[r²SCAN with semicore states] a-InGaZnO4 (cooling rate 3 K/ps), Ga atom (bonded to 5 O at 1.91 to 2.14 Å), defect-free, quenched sample 3 (remark: such values missed their lab check; a learned potential made the glass): ⁷¹Ga NMR quadrupolar coupling parameter C_Q = -21.6 MHz